crystal & case & functional & remark & log₁₀ of the uptake-rate ratio of TiN(100) to SiO$_{2}$ at 550 °C \\
\hline
bare TiN(100) versus amorphous SiO2 with 4.1 OH per nm² & initial uptake of MoCl5 after the inhibitor hexanethiol (100 Pa; a layer with a one-molecule gap in each cell wherever it stays), precursor at 10 Pa & transition-state theory on r2SCAN+rVV10 (no better than guessing on published processes) & this method missed its lab check on sticking probabilities; first steps on ideal surfaces, not a film's selectivity; one patch of a glass that a learned potential made; the slab has a lower form; this approach missed its lab check on selectivity; uptake on SiO2 may be too low; uptake on TiN(100) is rough & 1.6 \\